compound, space group, system, functional, formation energy from the elements [eV per atom]
Fe2CoGa, "F-43m, no. 216", -, r2SCAN, -0.14
In3Ga3P4As2, "C222, no. 21", superlattice period 1 + 1, r2SCAN, -0.41
In4Bi, "P-3m1, no. 164", -, MACE-MPA-0 (machine-learned potential), 0.02
Co2HfSi2, "I4/mmm, no. 139", -, RPA@r2SCAN, -0.61